DFT results

crystal, symmetry, case, observed, theory, remark, B0 [GPa]
γ′-Fe4C, Pm-3m, -, -, DFT-PBE, -, 221
1T-tin(IV) selenide, -, -, -, rev-vdW-DF2, -, 32
La2LuScO6, P-6m2, -, -, SevenNet-l3i5 (machine-learned potential), -, 130
GaSb (gallium antimonide), -, in the GaBi lattice, "unstrained GaSb (zincblende, F-43m): bulk modulus = 56.3 GPa", PET-OMAD-S (machine-learned potential), -, 30
cubic CsRbAgInF6, F-43m, -, -, PET-MAD-S 1.6 (machine-learned potential), -, 47
orthorhombic YCuOS, Pmm2, -, -, MACE-MPA-0 (machine-learned potential), -, 92
rhombohedral SrCdO2, R-3m, in the SrCaO2 lattice, -, DFT (LDA), -, 110
zinc-blende boron phosphide, -, -, bulk modulus = 173 GPa, DFT-PBE, -, 161
SnAl2HfO6, P4/mmm, -, -, MACE-MPA-0+D3(BJ) (machine-learned potential), -, 200
rhombohedral Co3PtSi4, R3, -, -, GFN1-xTB (tight binding), -, 146
rhombohedral Ti3TaCo8, R3m, -, -, PET-OMat-S (machine-learned potential), -, 186
orthorhombic Fe3CoPt4Ni4, Pmm2, -, -, PET-OMat-S (machine-learned potential), -, 114
rock-salt lanthanum arsenide, -, -, bulk modulus = 92 GPa, DFT-PBEsol, -, 71
hexagonal MoAl5, P6322, -, -, PET-MAD-S 1.6 (machine-learned potential), -, 123
L12 MgAg3, -, -, -, EAM (force field), -, 84
trigonal ordered HgS0.5Te0.5, P3m1, -, -, PET-MAD-S 1.6+D3(BJ) (machine-learned potential), -, 47
fcc cesium, -, -, "Cs (bcc, Im-3m): bulk modulus = 2.1 GPa", DFT-PBE, -, 6
rock-salt lutetium monosulfide, -, -, -, optB88-vdW, -, 113
In2AuSb3, P-3m1, -, -, PET-OMat-S (machine-learned potential), -, 46
GaB2AsSb2, Imm2, -, -, PET-OMAD-S+D3(BJ) (machine-learned potential), -, 93
cubic BaCaTi2O6, Fm-3m, -, -, DFT-PBE, -, 168
hexagonal AlB2 (aluminum diboride), P6/mmm, -, bulk modulus = 170 GPa, DFT-r2SCAN, -, 193
TiNb2TaC4, P2/m, -, -, PET-OMat-S (machine-learned potential), -, 284
trigonal Pb2SnS3, P-3m1, -, -, SevenNet-0 (machine-learned potential), -, 50
trigonal YGaO3, P3m1, -, -, RPBE, doubtful: it relaxed to a cell whose proportions differ from the given one's by over 8%, 36
trigonal Fe2Mn, P-3m1, -, -, PET-OMat-S (machine-learned potential), not the ground state, 67
trigonal TiCrC, P3m1, -, -, MACE-MPA-0 (machine-learned potential), -, 193
trigonal BeZnS2, P3m1, -, -, MACE-MPA-0 (machine-learned potential), -, 79
monoclinic Ag5CuSb2, Pm, -, -, PET-MAD-S 1.6 (machine-learned potential), -, 86
tetragonal AgNiCu2, P4mm, -, -, SevenNet-l3i5 (machine-learned potential), -, 135
hexagonal-diamond germanium, -, -, "Ge (phase not stated): bulk modulus = 77 GPa (powder, from equation-of-state fit, energy-dispersive X-ray diffraction)", AM05, -, 65
fluorite-type PtGa2, Fm-3m, -, -, DFT-r2SCAN, -, 136